DFT results

HSEsol gives CdMnSSe (Cm) (shear strain of +1.2% between the [010] and [001] directions) a total magnetic moment per atom of 0.00 μB per atom.
PBE+U predicts that EuNi2Ga (Pnma) has a total magnetic moment per atom of 1.75 μB per atom.
PBEsol predicts that LaFeGe (P-62m) has a total magnetic moment per atom of 0.80 μB per atom.
PBE+U predicts that La2ScFeO6 (R-3) has a total magnetic moment per atom of 0.50 μB per atom.
WC predicts that CrTiWN3 (P-3m1) has a total magnetic moment per atom of 0.34 μB per atom.
PBE+U gives Gd4Ni3Al16 (P4/mmm) a total magnetic moment per atom of 0.00 μB per atom.
r2SCAN predicts that Cu2FeSnS4 (Fmm2) (+1.5% uniaxial strain along [100]) has a total magnetic moment per atom of 0.00 μB per atom.
PBEsol gives L10 NiFe (P4/mmm) (under biaxial strain of -1.5% in the (100) plane) a total magnetic moment per atom of 1.56 μB per atom. In experiments on unstrained Fe0.5Ni0.5 (alloy, Fm-3m), the saturation moment per atom is 1.56 μB (single crystal, 300 K, disordered, volume magnetization).